Calculated properties

r2SCAN meta-GGA gives tetragonal Sr₂AgZn₄Si₃ (P4̄m2, #115) an electrons per atom (filled shells, Ag 4d) of 9.8, a band centre from the Fermi level (filled shells, Ag 4d) of -5.19 eV, an electrons per atom (filled shells, Zn 3d) of 10, a band centre from the Fermi level (filled shells, Zn 3d) of -7.68 eV, an electrons per atom (filled shells, Si 3p) of 4.0 and a band centre from the Fermi level (filled shells, Si 3p) of -2.75 eV.